Simulation summary

| Formula | System | Functional | Remark | Core-level F 1s binding energy (from the vacuum level of the adsorbate-free surface, calibrated to one measured line) [eV] |
|---|---|---|---|---|
| fluorinated monoclinic HfO2(-111), with 18.3 F per nm² | surface F atom (bonded to 2 Hf; 2.6 Å below the adsorbate-free surface's top heavy atom; one of 3 alike) beside intact adsorbed Sn(NMe2)4, coverage 0.76 per nm² | PBEsol ΔSCF on r2SCAN+rVV10 geometries | its lab check passed, but had no case like this; the surface is metastable, as it has a lower form; a bond of the surface opens | 692.28 |